DFT results

We ran PET-MAD-S 1.6 (machine-learned potential) on AgScAu2Si2 [No. 38] and found that its highest Γ-point phonon frequency of the simulation cell is 360.2 cm-1. We ran DFT-r2SCAN on Ba2SbAsO6 [No. 225] (remark: doubtful: two programs disagree under PBEsol) and found that its highest Γ-point phonon frequency of the simulation cell is 575.4 cm-1. When InAlTe2 [No. 12] is calculated with SevenNet-0 (machine-learned potential), the highest Γ-point phonon frequency of the simulation cell is 228.3 cm-1. We ran optB88-vdW on Li2Tl2SSe3 [C2] and found that its highest Γ-point phonon frequency of the simulation cell is 381.1 cm-1. When Na3AgBr3I [No. 221] is calculated with DFT-r2SCAN, the highest Γ-point phonon frequency of the simulation cell is 203.5 cm-1. When Hf6VMoSi4 [No. 12] is calculated with DFT-HSE06, the highest Γ-point phonon frequency of the simulation cell is 363.3 cm-1 and the mixing energy relative to Hf3MoSi2 and Hf3VSi2 in the Cmmm structure is 1.046 meV/atom. We ran PET-OMAD-S (machine-learned potential) on HgIn2Te4 [No. 111] and found that its highest Γ-point phonon frequency of the simulation cell is 173.8 cm-1. When Ti4MgCd [No. 65] is calculated with PET-MAD-S 1.6 (machine-learned potential), the highest Γ-point phonon frequency of the simulation cell is 283.6 cm-1 and the mixing energy relative to Ti2Mg and Ti2Cd in the I4/mmm structure is -33.57 meV/atom.